Simulation summary

BLYP predicts that the (100) surface plane of SnAg$_3$ (I4/mmm, #139) (d$_{slab}$ = 8.4 Å) (remark: doubtful: the k-mesh, or the interpolation on it, may be too coarse) has a density of electronic states g(E) within roughly 0.2 eV on either side of the Fermi level of 0.423 states/eV per atom. r²SCAN predicts that the (100) surface plane of Pd$_8$MnV$_2$ (C2/m, #12) (d$_{slab}$ = 13.2 Å) has a density of electronic states g(E) within roughly 0.2 eV on either side of the Fermi level of 0.700 states/eV per atom, a spin polarization P close to the Fermi level of 44.12 % and a maximum local spin moment of 4.337 Bohr magnetons. r²SCAN gives the (001) surface plane of VTiN (P2$_1$/c, #14) (d$_{slab}$ = 8.6 Å) a density of electronic states g(E) within roughly 0.2 eV on either side of the Fermi level of 0.730 states/eV per atom. r²SCAN gives the (110) surface plane of GaCuGe (F$\bar{4}$3m, #216) (d$_{slab}$ = 8.2 Å) a density of electronic states g(E) within roughly 0.2 eV on either side of the Fermi level of 0.264 states/eV per atom. vdW-DF3-opt2 gives the (11$\bar{2}$0) surface plane of InSc$_2$S (R3m, #160) (d$_{slab}$ = 8.8 Å) a density of electronic states g(E) within roughly 0.2 eV on either side of the Fermi level of 0.793 states/eV per atom. DFT-LDA gives the (001) surface plane of CoRh$_4$ (C2/m, #12) (d$_{slab}$ = 16.8 Å) a density of electronic states g(E) within roughly 0.2 eV on either side of the Fermi level of 1.637 states/eV per atom, a spin polarization P close to the Fermi level of -7.52 % and a maximum local spin moment of 1.543 Bohr magnetons. HSE gives a slab model of the (101) surface of Cr$_8$Mo (~8 Å slab cut parallel to {310} of the cubic parent structure, with W occupying the outermost Cr sites) a density of electronic states g(E) within roughly 0.2 eV on either side of the Fermi level of 0.627 states/eV per atom. GGA-PBEsol gives the (10-10) surface of ScPdGa (P-62m) (18.9 Å film) a density of electronic states g(E) within roughly 0.2 eV on either side of the Fermi level of 0.701 states/eV per atom. r²SCAN gives the (100) surface plane of Cr$_2$As (P4/nmm, #129) (d$_{slab}$ = 10.5 Å) a density of electronic states g(E) within roughly 0.2 eV on either side of the Fermi level of 0.490 states/eV per atom, a spin polarization P close to the Fermi level of 34.75 % and a maximum local spin moment of 3.712 Bohr magnetons. SOGGA gives the (11$\bar{2}$0) surface plane of CoRh$_3$Ru$_3$ (R3m, #160) (d$_{slab}$ = 4.0 Å) a density of electronic states g(E) within roughly 0.2 eV on either side of the Fermi level of 1.517 states/eV per atom, a spin polarization P close to the Fermi level of -2.08 % and a maximum local spin moment of 1.942 Bohr magnetons. r²SCAN gives the (100) surface of Fe3Pt (I4/mmm) (7.3 Å film) a density of electronic states g(E) within roughly 0.2 eV on either side of the Fermi level of 0.777 states/eV per atom, a spin polarization P close to the Fermi level of -62.09 % and a maximum local spin moment of 3.287 Bohr magnetons. GGA-PBEsol predicts that the (10-10) surface of CaNi2Ga (P63/mmc) (7.1 Å film) has a density of electronic states g(E) within roughly 0.2 eV on either side of the Fermi level of 0.571 states/eV per atom.